| Formula | Space group | System | Theory | Remark | Result |
|---|---|---|---|---|---|
| Mo replacing Ru at the coincidence interface of RuAl(110) with O-terminated α-quartz SiO₂(0001) | - | substituting on the most compressed Ru site, one solute atom per 1.26 nm², matched at 10:6 surface cells, rotated by 0°, SiO2 strained by 1.1% and -1% | DFT-r2SCAN | not checked against measurements; an idealized interface, with no sites tried inside the SiO2; the partner has distorted; may not be fully relaxed; the host has moments that may be an artifact; the interface was relaxed in a higher electronic state | segregation energy relative to a substitutional site in bulk RuAl (negative = favorable segregation) -0.24 eV |
| monoclinic zirconium oxide | P2₁/c, No. 14 | titanium–vacancy complex (Ti_Zr–V_O), in its lowest form at each charge | DD-r2SCAN | not checked against measurements | (+2/+1) thermodynamic transition level above the valence band edge 3.50 eV; shift per unit pressure of the (+2/+1) defect level measured from the valence band edge, ET − EV 13 meV/GPa; pressure coefficient of the (+2/+1) transition level relative to the conduction band, as depth below the CBM -11 meV/GPa |
| metathesis reaction SnCl₄ + SiH(CH₃)₃ → SnHCl₃ + SiCl(CH₃)₃ in the gas phase | - | - | r2SCAN-D4//ωB97X-D3(BJ) | not checked against measurements | enthalpy of activation at 298 K (singlet pathway, from separated reactants) 97.8 kJ mol⁻¹ |
| ferroelectric LN | R3c, No. 161 | palladium-for-niobium substitution (Pd_Nb) | DFT-HSE06 | a further charge may be stable | most positive thermodynamically stable charge state 4 e; minimum stable charge state -4 e |
| amorphous phase of In-Ga-Zn-O with 2:1:3 cation stoichiometry | - | O atom (of a hydroxyl; neighbours In at 2.12 Å (which has 5 O), Zn at 2.24 Å (5 O), In at 2.28 Å (6 O); H at 1.009 Å; 1.01 Å from the defect) at interstitial H (charge +1; as a hydroxyl; nearest metals Zn at 2.5 Å, In at 2.7 Å, In at 2.7 Å, In at 2.7 Å and Zn at 2.9 Å), 1 eV broadening, energy scale calibrated to ZnO's measured peak | r2SCAN with a full core hole | such values missed their lab check; a learned potential made the glass; includes a lasting rearrangement of the glass | rising-edge energy at 0.25 Mb in the O K-edge absorption spectrum 532.92 eV; centroid energy of the O K-edge absorption spectrum between 528 and 548 eV 539.27 eV; O K-edge XANES peak energy (peak 1 of 2) 535.4 eV; O K-edge NEXAFS peak energy (2nd peak out of 2) 539.6 eV |
| zinc-blende GaSb | F-43m | Ga on Sb's site next to a vacancy of Sb, in its lowest form at each charge | DFT-HSE06 | not checked against measurements | Fermi level above EV at which the stable charge state changes between 0 and -1, for a hydrostatic volume change of -1.5% 0.002 eV; Fermi level above EV at which the stable charge state changes between 0 and -1, for a hydrostatic volume change of +1.5% 0.005 eV |
| amorphous In-Ga mixed oxide with a molar In-to-Ga ratio of 1:2 | - | O atom (bonded to 2 In and 2 Ga; 3.04 Å from the defect) at an O vacancy holding two H (charge +2; as one H on metal and a hydroxyl; the missing O was bonded to 3 Ga; nearest metals Ga at 1.8 Å, Ga at 2.3 Å, Ga at 2.7 Å, Ga at 3.0 Å and Ga at 3.0 Å) | HSE06 on r2SCAN geometries | such values missed their lab check; a learned potential made the glass | nuclear quadrupole coupling constant C_Q of ¹⁷O 3.96 MHz |
| amorphous Ga-Zn mixed oxide with a molar Ga-to-Zn ratio of 5:1 | - | Ga atom (bonded to 4 O; 3.34 Å from the defect) at an O vacancy holding two H (charge +2; as one H on metal and a hydroxyl; the missing O was bonded to 3 Ga; nearest metals Ga at 1.8 Å, Ga at 1.8 Å, Ga at 2.5 Å, Ga at 3.3 Å and Ga at 3.4 Å) | DFT-r2SCAN | such values missed their lab check; a learned potential made the glass | nuclear quadrupole coupling constant C_Q of ⁷¹Ga 25.9 MHz; electric field gradient asymmetry parameter 0.77 |
| acetylacetone (enol) adsorbed on bare rutile GeO2(110) | - | coverage 0.93 per nm², intact | HSE06-D3//r2SCAN+rVV10 | depends on the slab's thickness; at best metastable, as a reacted form is lower in r2SCAN+rVV10 | adsorption energy E_ads (negative = exothermic) -1.75 eV |
| hafnon (hafnium orthosilicate) | - | boron–nitrogen complex (B_Si–N_O), charge -1, spin 1/2, about Cs symmetry, nucleus: Hf with 7 O at 2.11 to 2.36 Å and 1 N at 2.24 Å, 2.24 Å from the atom with the most spin | DFT-HSE06 | the isotropic part lacks core polarization | ¹⁷⁷Hf A-tensor eigenvalue of smallest magnitude -19.9 MHz; intermediate-magnitude principal value of the ¹⁷⁷Hf hyperfine tensor -20.3 MHz; ¹⁷⁷Hf HFC principal value Aii (greatest in magnitude) -21.7 MHz |
| elementary step AlCl₃* + * → AlCl₂* + Cl* on Mo(110) | - | - | harmonic transition-state theory on RPBE//rev-vdW-DF2 | it probably has a faster way to split; no saddle, as the path falls straight to the products; further bonds break past the saddle | log10(k1/s⁻¹), forward step, T = 200 °C 5.7; log10(k1/s⁻¹), forward step, T = 300 °C 6.8; log10(k1/s⁻¹), forward step, T = 400 °C 7.5; log10 of the backward rate constant in site⁻¹ s⁻¹ at 300 °C and unit coverages 4.6; log10 of the reaction probability per incident gas molecule at 300 °C 0.0 |
| bare CoSi2(111), ending in a Si-Co-Si trilayer | - | C atom (bonded to 3 H and Al) of intact adsorbed AlMeCl2, coverage 0.91 per nm² | PBEsol ΔSCF on r2SCAN+rVV10 geometries | its lab check passed, but had no case like this; at best metastable, as a reacted form is lower | binding energy of the C 1s photoemission line (zero at the Fermi level, calibrated using one measured line) 283.21 eV |
| entrance-channel complex of the gas-phase ZnCl₂ + SiH(CH₃)₃ → ZnHCl + SiCl(CH₃)₃ exchange reaction | - | singlet | PW6B95-D3(BJ)//ωB97X-D3(BJ) | not checked against measurements | enthalpy relative to the separated reactants at 298 K -34.6 kJ mol⁻¹ |
| zinc-blende CdTe | F-43m | interstitial Ru | r2SCAN+rVV10 with HSE06 band edges | a lower state may be missing | ZPL (h⁺ capture at q = 0) 1.11 eV; relaxation energy for hole capture in charge state 0 0.33 eV; free-to-bound emission linewidth at 300 K (hole capture in charge state 0) 0.31 eV |
| amorphous In-Ga oxide (In:Ga = 1:5) | - | O atom (bonded to 3 Ga; 3.25 Å from the defect) at an O vacancy (charge 0; the missing O was bonded to 1 In and 2 Ga; nearest metals Ga at 1.4 Å, In at 2.0 Å, Ga at 2.7 Å, Ga at 2.9 Å and Ga at 3.3 Å) | HSE06 on r2SCAN geometries | such values missed their lab check; a learned potential made the glass | nuclear quadrupole coupling constant C_Q of ¹⁷O 6.17 MHz |
| 4H-SiC(0001) with each top-layer Si atom saturated by one H | - | recoil ejection of SiH from the surface, kick along the outward normal to the group SiH as a whole, which has 3 Si-C bonds to the surface and whose Si lies 1.49 Å below the highest atom, 0.98 nm² cell at 0 K | DFT-r2SCAN | Bader's method divides the host's own bonds unreliably | net Bader charge of the kicked silicon atom prior to recoil 2.69 e; mean Bader charge ⟨q_C⟩ of its bonding partners before the recoil -2.73 e |